DFT results

According to HSE06, V_O defect in the interface region of Si4O5N2 on Si(001) (1.3 Å into the Si from interface 2, total charge 0, reaction: Si-Si + H2 → Si-H + H-Si) (remark: one path at one site in one model; not checked against measurements) has a formation energy of the initial state from the neutral site and gas-phase H2 of 0.55 eV, an E_TS − E(site⁰) − E(H2, gas) of 1.60 eV and a relative energy of the final state (zero: separated neutral site and H2 gas molecule) of 0.12 eV.

According to RPBE, a vacancy on an O site near the interface of SiO2 with polar-face 4H-SiC (structure model 3) (1.9 Å into the amorphous SiO2 from interface 1, the Si face, (0001), of 4H-SiC against SiO2, total charge 0, reaction: Si-Si + H2 → Si-H + H-Si) (remark: one path at one site in one model; the reactants have a lower arrangement; not checked against measurements) has a formation energy of the initial state from the neutral site and gas-phase H2 of 0.32 eV.

According to HSE06, an O vacancy near the interface of SiO2 on the polar faces of GaN (5.5 Å into the amorphous SiO2 from interface 2, the N face, (000-1), of GaN against SiO2, total charge 0, reaction: Si-Si + H2 → Si-H + H-Si) (remark: one path at one site in one model; may include a change elsewhere in the stack; not checked against measurements) has a formation energy of the initial state from the neutral site and gas-phase H2 of 0.00 eV, an E_TS − E(site⁰) − E(H2, gas) of 1.92 eV and a relative energy of the final state (zero: separated neutral site and H2 gas molecule) of -1.37 eV.

According to HISS, a regular silicon–oxygen bond near the interface of SiO2 on Si0.5Ge0.5(001) strained to silicon (0.8 Å into the amorphous SiO2 from interface 1, total charge 0, reaction: Si-O + H2 → Si-H + H-O) (remark: one path at one site in one model; not checked against measurements) has a formation energy of the initial state from the neutral site and gas-phase H2 of 0.01 eV, an E_TS − E(site⁰) − E(H2, gas) of 3.16 eV and a relative energy of the final state (zero: separated neutral site and H2 gas molecule) of 2.36 eV.

At the HSE06+D3(BJ) level, an O vacancy near the a-HfO2/monolayer-WSe2 interface (6.3 Å into the amorphous HfO2 from interface 1, total charge 0, reaction: among the atoms of the O vacancy + H2, a step that breaks Hf-O, Hf-O, Hf-O and Hf-H and forms Hf-H and Hf-O) (remark: one path at one site in one model; the start differs between HSE06 and r2SCAN; not checked against measurements) shows a formation energy of the initial state from the neutral site and gas-phase H2 of -1.31 eV.

According to RPBE, a regular Ge-O bond near the interface of GeO2 on Ge(001) (1.4 Å into the amorphous GeO2 from interface 1, total charge 0, reaction: Ge-O + H2 → Ge-H + H-O) (remark: one path at one site in one model; may include a change elsewhere in the stack; not checked against measurements) has a formation energy of the initial state from the neutral site and gas-phase H2 of 0.38 eV, an E_TS − E(site⁰) − E(H2, gas) of 1.95 eV and a relative energy of the final state (zero: separated neutral site and H2 gas molecule) of 0.09 eV.

According to r²SCAN, an O vacancy near the interface of orthorhombic HfO2(100) on amorphous SiO2 (1.9 Å into the amorphous SiO2 from interface 1, total charge 0, reaction: Si-Si + H2 → Si-H + H-Si) (remark: one path at one site in one model; may include a change elsewhere in the stack; not checked against measurements) has a formation energy of the initial state from the neutral site and gas-phase H2 of 0.14 eV and an E_TS − E(site⁰) − E(H2, gas) of 2.53 eV.

At the HISS level, a normal As–As bond in the vicinity of the GaAs(001)/Al2O3 interface (GaAs with As termination) (1.5 Å into the GaAs from interface 2, the lower As-terminated (001) face of GaAs against Al2O3, total charge 0, reaction: among the atoms of As-As + H2, a step that breaks As-As, As-H, As-H, O-Al and Al-H and forms As-H, As-H and As-H) (remark: one path at one site in one model; an end point may not be fully relaxed; not checked against measurements) shows a formation energy of the initial state from the neutral site and gas-phase H2 of 0.03 eV and a relative energy of the final state (zero: separated neutral site and H2 gas molecule) of -0.28 eV.